Simulation summary

Crystal, System, Method, Remark, Result
gaseous Ru(MeCp)H⁺, "doublet, cation of: hydrido(methylcyclopentadienyl)ruthenium", ωB97X-D3(BJ), -, Hirshfeld atomic charge of Ru 0.59 e; Hirshfeld partial charge of the methylcyclopentadienyl (MeCp) ligand 0.47 e; Hirshfeld (stockholder) charge of the terminal H directly attached to the central Ru -0.06 e; Hirshfeld spin population ρ_spin(Ru) 0.84; Hirshfeld spin on the C₅H₄Me ligand 0.09; Hirshfeld ρs of the terminal H at the central Ru 0.07
gaseous RuH2(PF3)2⁺, "doublet, rearranged, cation of: dihydridobis(trifluorophosphine)ruthenium", ωB97X-D3(BJ), -, Hirshfeld atomic charge of Ru 0.40 e; Hirshfeld charge q(H) per atom 0.05 e; Hirshfeld spin population ρ_spin(Ru) 0.97; Hirshfeld spin on each H 0.01
gaseous RuH2(PF3)2, name: dihydridobis(trifluorophosphine)ruthenium, ωB97X-D3(BJ), -, Hirshfeld atomic charge of Ru 0.14 e; Hirshfeld charge q(H) per atom -0.06 e; Hirshfeld charge on each trifluorophosphine ligand -0.01 e
gaseous Ru(C2Me2)(CO)4, name: (2-butyne)tetracarbonylruthenium, ωB97X-D3(BJ), -, Hirshfeld atomic charge of Ru 0.23 e; Hirshfeld charge on the 2-butyne ligand -0.11 e; minimum Hirshfeld charge on a single CO ligand -0.07 e; most positive Hirshfeld fragment charge of any coordinated CO 0.01 e
gaseous Ru(PhEt)(cod)⁻, "doublet, anion of: (1,5-cyclooctadiene)(ethylbenzene)ruthenium", ωB97X-D3(BJ), the ion is at best metastable, "Hirshfeld atomic charge of Ru 0.39 e; Hirshfeld charge on the ethylbenzene ligand -0.62 e; Hirshfeld charge on the 1,5-cyclooctadiene ligand -0.77 e; Hirshfeld spin population ρ_spin(Ru) 0.06; Hirshfeld spin population on the ethylbenzene ligand 0.86; Hirshfeld spin population on the 1,5-cyclooctadiene ligand 0.08"
gaseous Ru(MeCp)⁺, "singlet, cation of: (methylcyclopentadienyl)ruthenium", ωB97X-D3(BJ), -, Hirshfeld atomic charge of Ru 0.61 e; Hirshfeld partial charge of the methylcyclopentadienyl (MeCp) ligand 0.39 e
gaseous Ru(CO)5⁺, "doublet, cation of: pentacarbonylruthenium", ωB97X-D3(BJ), -, Hirshfeld atomic charge of Ru 0.34 e; minimum Hirshfeld charge on a single CO ligand 0.11 e; most positive Hirshfeld fragment charge of any coordinated CO 0.14 e; Hirshfeld spin population ρ_spin(Ru) 0.65; lowest net spin Nα − Nβ on one CO ligand (Hirshfeld partitioning) 0.06; highest CO ligand spin population (Hirshfeld) 0.07
gaseous Ru(PMe3)⁻, "doublet, anion of: (trimethylphosphine)ruthenium", ωB97X-D3(BJ), -, Hirshfeld atomic charge of Ru -0.73 e; Hirshfeld charge on the trimethylphosphine ligand -0.27 e; Hirshfeld spin population ρ_spin(Ru) 0.99; Hirshfeld-integrated spin density ρs on the PMe3 group 0.02
gaseous RuCp(allyl), name: (allyl)(cyclopentadienyl)ruthenium, ωB97X-D3(BJ), -, Hirshfeld atomic charge of Ru 0.33 e; Hirshfeld (stockholder) charge of coordinated cyclopentadienyl -0.13 e; Hirshfeld fragment charge q(allyl) -0.19 e
gaseous RuH(PF3), name: hydrido(trifluorophosphine)ruthenium, ωB97X-D3(BJ), -, Hirshfeld atomic charge of Ru 0.20 e; Hirshfeld atomic charge of H -0.10 e; q_Hirshfeld(PF3) -0.10 e; Hirshfeld spin population ρ_spin(Ru) 0.98; Hirshfeld spin population ρ_spin(H) -0.01; Hirshfeld spin population on the trifluorophosphine ligand 0.03
gaseous RuFCl3⁺, "doublet, cation of: trichlorofluororuthenium", ωB97X-D3(BJ), -, Hirshfeld atomic charge of Ru 0.79 e; Hirshfeld atomic charge of F -0.11 e; least positive Hirshfeld partial charge among the chlorine atoms 0.10 e; maximum Hirshfeld partial charge among the Cl atoms 0.12 e; Hirshfeld spin population ρ_spin(Ru) 0.60; Hirshfeld spin population ρ_spin(F) 0.06
gaseous RuOF2⁻, "doublet, anion of: difluorooxoruthenium", ωB97X-D3(BJ), -, Hirshfeld atomic charge of Ru 0.27 e; Hirshfeld atomic charge of O -0.45 e; Hirshfeld charge q(F) per atom -0.41 e; Hirshfeld spin population ρ_spin(Ru) 0.74; Hirshfeld spin population ρ_spin(O) 0.21; Hirshfeld spin on each F 0.02
gaseous RuI, name: ruthenium monoiodide, ωB97X-D3(BJ), -, Hirshfeld atomic charge of Ru 0.27 e; Hirshfeld atomic charge of I -0.27 e; Hirshfeld spin population ρ_spin(Ru) 2.81; Hirshfeld spin population ρ_spin(I) 0.19
gaseous Ru(chd)(CO)3⁻, "doublet, rearranged, anion of: tricarbonyl(1,3-cyclohexadiene)ruthenium", ωB97X-D3(BJ), -, Hirshfeld atomic charge of Ru 0.22 e; Hirshfeld spin population ρ_spin(Ru) 0.54
gaseous Ru(CO)3(py)⁻, "doublet, anion of: tricarbonyl(pyridine)ruthenium", ωB97X-D3(BJ), -, Hirshfeld atomic charge of Ru 0.18 e; net charge on each carbonyl ligand from Hirshfeld population analysis -0.23 e; Hirshfeld charge on the pyridine ligand -0.49 e; Hirshfeld spin population ρ_spin(Ru) 0.02; lowest net spin Nα − Nβ on one CO ligand (Hirshfeld partitioning) 0.03; highest CO ligand spin population (Hirshfeld) 0.07
gaseous Ru(CO)4(PF3)⁺, "doublet, cation of: tetracarbonyl(trifluorophosphine)ruthenium", ωB97X-D3(BJ), -, Hirshfeld atomic charge of Ru 0.25 e; net charge on each carbonyl ligand from Hirshfeld population analysis 0.13 e; q_Hirshfeld(PF3) 0.21 e; Hirshfeld spin population ρ_spin(Ru) 0.59; Hirshfeld spin population on each CO ligand 0.08; Hirshfeld spin population on the trifluorophosphine ligand 0.09
gaseous Ru(CO)2(PF3), name: dicarbonyl(trifluorophosphine)ruthenium, ωB97X-D3(BJ), -, Hirshfeld atomic charge of Ru 0.16 e; net charge on each carbonyl ligand from Hirshfeld population analysis -0.09 e; q_Hirshfeld(PF3) 0.02 e
gaseous RuOI2, name: diiodooxoruthenium, ωB97X-D3(BJ), a ground state's spin is unsure, Hirshfeld atomic charge of Ru 0.41 e; Hirshfeld atomic charge of O -0.18 e; Hirshfeld charge q(I) per atom -0.11 e
gaseous Ru(EtCp)Et(CO)⁻, "doublet, rearranged, anion of: carbonyl(ethyl)(ethylcyclopentadienyl)ruthenium", ωB97X-D3(BJ), -, Hirshfeld atomic charge of Ru 0.22 e; Hirshfeld spin population ρ_spin(Ru) 0.78
gaseous Ru(C4H6)(CO)2, name: (butadiene)dicarbonylruthenium, ωB97X-D3(BJ), -, Hirshfeld atomic charge of Ru 0.31 e; Hirshfeld charge on the butadiene ligand -0.15 e; net charge on each carbonyl ligand from Hirshfeld population analysis -0.08 e
gaseous Ru(allyl)2(CO)⁺, "doublet, cation of: bis(allyl)(carbonyl)ruthenium", ωB97X-D3(BJ), -, Hirshfeld atomic charge of Ru 0.44 e; Hirshfeld charge on each allyl ligand 0.24 e; q_Hirshfeld(CO) 0.08 e; Hirshfeld spin population ρ_spin(Ru) 0.98; Hirshfeld spin population on each allyl ligand 0.01; spin population (Hirshfeld) of coordinated CO 0.00
gaseous Ru(allyl)(cod), "name: (allyl)(1,5-cyclooctadiene)ruthenium", ωB97X-D3(BJ), -, "Hirshfeld atomic charge of Ru 0.38 e; Hirshfeld fragment charge q(allyl) -0.21 e; Hirshfeld charge on the 1,5-cyclooctadiene ligand -0.17 e; Hirshfeld spin population ρ_spin(Ru) 0.96; Hirshfeld spin population on the allyl ligand 0.03; Hirshfeld spin population on the 1,5-cyclooctadiene ligand 0.02"
gaseous Ru(CO)4(N2)⁺, "doublet, cation of: tetracarbonyl(dinitrogen)ruthenium", ωB97X-D3(BJ), -, Hirshfeld atomic charge of Ru 0.34 e; net charge on each carbonyl ligand from Hirshfeld population analysis 0.13 e; Hirshfeld charge on the dinitrogen ligand 0.14 e; Hirshfeld spin population ρ_spin(Ru) 0.85; Hirshfeld spin population on each CO ligand 0.03; Hirshfeld spin population on the dinitrogen ligand 0.04
gaseous Ru(EtCp)Me⁺, "doublet, cation of: (ethylcyclopentadienyl)(methyl)ruthenium", ωB97X-D3(BJ), -, Hirshfeld atomic charge of Ru 0.60 e; net Hirshfeld charge on the ethylcyclopentadienyl (EtCp) ligand 0.43 e; sum of Hirshfeld atomic charges over the CH3 ligand -0.02 e; Hirshfeld spin population ρ_spin(Ru) 0.82; Hirshfeld spin population on the ethylcyclopentadienyl ligand 0.08; net Hirshfeld spin population (α − β) on Me 0.10